DFT results

According to r2SCAN, melt-quenched amorphous Hf0.54Si0.23Zr0.23Ox (remark: a learned potential made the glass) has a static dielectric constant of 15.4.
At the r2SCAN level, melt-quenched amorphous Al0.44B0.31Ca0.17Si0.08O1.46 (remark: a learned potential made the glass) shows a static dielectric constant of 6.96.
At the r2SCAN level, amorphous In56Mg21Ga16Sn7 oxide (remark: a learned potential made the glass) shows a static dielectric constant of 14.6.
According to r2SCAN, amorphous Hf71Al29 oxynitride with 10% N (remark: a learned potential made the glass) has a static dielectric constant of 17.4.
At the r2SCAN level, melt-quenched amorphous Al0.58La0.16Mg0.14Ti0.12O1.49 (remark: a learned potential made the glass) shows a static dielectric constant of 12.5.
According to r2SCAN, melt-quenched amorphous silicon oxynitride (SiO0.743N0.838) (remark: a learned potential made the glass) has a static dielectric constant of 6.31.
At the r2SCAN level, amorphous Ge17Se72Te11 (remark: a learned potential made the glass) shows a static dielectric constant of 10.2.
According to r2SCAN, amorphous In49Sn35Si16 oxide (remark: a learned potential made the glass) has a static dielectric constant of 12.6.
According to r2SCAN, melt-quenched amorphous Lu0.48Zr0.45Ta0.07O1.79 (remark: a learned potential made the glass) has a static dielectric constant of 18.0.
According to r2SCAN, amorphous Si50Na35Li15 oxide (remark: a learned potential made the glass) has a static dielectric constant of 5.96.
At the r2SCAN level, amorphous Ta66Hf28La6 oxide (remark: a learned potential made the glass) shows a static dielectric constant of 19.6.
According to r2SCAN, melt-quenched amorphous Hf0.59Si0.41Ox (remark: a learned potential made the glass) has a static dielectric constant of 11.5.